- Sn substituting for Si at the (211) twin boundary in C11b WSi2, substituting on the most compressed Si site, one solute atom per 0.85 nm²: r2SCAN meta-GGA (remark: not checked against measurements) segregation energy from a substitutional site in bulk WSi2 (negative if bound) 0.79 eV